DFT results

1. BGaPSb [P3m1, No. 156], ε_[0001] = -1.5%, uniaxial: PBEsol on HSE06 bands+SOC one-third of the trace of the electron mobility tensor at 300 K 221.6 cm2/V·s, μn (∥ stress, 300 K) 66.45 cm2/V·s, average electron mobility perpendicular to the stress at 300 K 299.1 cm2/V·s, p-type carrier mobility at 300 K (orientational average) 1905 cm2/V·s, hole mobility parallel to the applied stress at 300 K 813.6 cm2/V·s, 300 K mobility of holes averaged over directions perpendicular to the stress 2450 cm2/V·s
2. rock-salt BaTe, +2% equibiaxial strain in (001): PBEsol on HSE06 bands+SOC one-third of the trace of the electron mobility tensor at 300 K 48.55 cm2/V·s, electron mobility μn (avg. in strained plane, T = 300 K) 47.38 cm2/V·s, mobility of electrons along the normal to the strained plane at T = 300 K 50.90 cm2/V·s
3. w-BN [P63mc], +1.5% shear strain between [1-100] and [0001]: PBEsol on HSE06 bands+SOC one-third of the trace of the electron mobility tensor at 300 K 2594 cm2/V·s, p-type carrier mobility at 300 K (orientational average) 536.3 cm2/V·s; vs experimental value: BN (cubic, F-43m): hole mobility = 500 cm²/(V s) (5e+18 carriers per cm³, Hall mobility, p-type); BN (zincblende, F-43m): electron mobility = 200 cm²/(V s) (n-type, highest achieved, donor density 6e16 cm-3)
4. zinc-blende BP [F-43m], at 10 GPa: PBEsol on HSE06 bands+SOC one-third of the trace of the electron mobility tensor at 300 K 1250 cm2/V·s, p-type carrier mobility at 300 K (orientational average) 932.6 cm2/V·s; vs experimental value: BP (F-43m) at ambient pressure: electron mobility = 40 cm²/(V s) (300 K); BP (sphalerite, low-temperature, F-43m) at ambient pressure: hole mobility = 70 cm²/(V s) (298 K)
5. GaAlP2 [P-4m2]: PBEsol on HSE06 bands+SOC one-third of the trace of the electron mobility tensor at 300 K 232.0 cm2/V·s, basal-plane electron mobility at 300 K 183.1 cm2/V·s, electron mobility parallel to c at 300 K 329.8 cm2/V·s, p-type carrier mobility at 300 K (orientational average) 133.6 cm2/V·s, μh in the basal plane at 300 K 135.7 cm2/V·s, c-axis hole mobility at 300 K 129.4 cm2/V·s
6. KYS2 [R-3m], at 6 GPa: PBEsol on HSE06 bands+SOC one-third of the trace of the electron mobility tensor at 300 K 59.45 cm2/V·s, basal-plane electron mobility at 300 K 64.40 cm2/V·s, electron mobility parallel to c at 300 K 49.55 cm2/V·s, p-type carrier mobility at 300 K (orientational average) 37.00 cm2/V·s, μh in the basal plane at 300 K 46.64 cm2/V·s, c-axis hole mobility at 300 K 17.73 cm2/V·s
7. half-Heusler GeHfPt, +2% equibiaxial strain in (110): PBEsol on HSE06 bands+SOC one-third of the trace of the electron mobility tensor at 300 K 59.53 cm2/V·s, electron mobility μn (avg. in strained plane, T = 300 K) 63.60 cm2/V·s, mobility of electrons along the normal to the strained plane at T = 300 K 51.39 cm2/V·s, p-type carrier mobility at 300 K (orientational average) 389.4 cm2/V·s, ⟨μh⟩ in the strained plane (300 K) 248.1 cm2/V·s, hole drift mobility perpendicular to the plane of strain (T = 300 K) 672.0 cm2/V·s
8. wurtzite AlN [P63mc], -0.75% uniaxial strain along [11-20]: PBEsol on HSE06 bands+SOC one-third of the trace of the electron mobility tensor at 300 K 805.5 cm2/V·s, μn (∥ stress, 300 K) 914.9 cm2/V·s, average electron mobility perpendicular to the stress at 300 K 750.8 cm2/V·s, p-type carrier mobility at 300 K (orientational average) 64.18 cm2/V·s, hole mobility parallel to the applied stress at 300 K 23.72 cm2/V·s, 300 K mobility of holes averaged over directions perpendicular to the stress 84.40 cm2/V·s; vs experimental value: unstrained AlN (P63mc): electron mobility = 426 cm²/(V s); unstrained AlN (wurtzite, P63mc): hole mobility = 14 cm²/(V s) (highest value)